DFT results

- 1T-TiS2 (P-3m1), neutral Ti interstitial, 27-atom cell, Ti-rich: SevenNet-0 (machine-learned potential) (remark: doubtful: it includes the strain energy of another functional's geometry) ΔEf -3.1 eV
- LaScAl2O6 (Imm2), neutral vacancy on the scandium sublattice, 40-atom cell, from the pure elements: DFT (r2SCAN) ΔEf 12.5 eV
- MgSiN2 (P3m1), neutral Mg vacancy, 36-atom cell, from the pure elements: DFT-PBEsol ΔEf 5.5 eV
- InGa3TeSe3 (P3m1), neutral Se vacancy (site 1 of 3), under -2.4% of biaxial strain in the (0001) plane (on the ordered crystal's own axes), 32-atom cell, from the pure elements: PBE+D3(BJ) ΔEf 3.0 eV
- SnSi2C3 (Imm2), neutral C-on-Si antisite, 30-atom cell, from the pure elements: rev-vdW-DF2 (remark: doubtful: it includes the strain energy of another functional's geometry) ΔEf 4.0 eV
- O3-potassium chromium disulfide, neutral vacancy on the sulfur sublattice, 28-atom cell, from the pure elements: DFT-PBE ΔEf 3.1 eV
- InGa3Al2N6 (Cm), neutral vacancy on the nitrogen sublattice (next to 2 Al and 2 Ga), 36-atom cell, from the pure elements: PBE+D3 (remark: doubtful: it includes the strain energy of another functional's geometry) ΔEf 4.8 eV
- Sn4C3Ge (R3m), neutral antisite tin on the germanium sublattice, 32-atom cell, from the pure elements: PW91 (remark: doubtful: it includes the strain energy of another functional's geometry) ΔEf 1.2 eV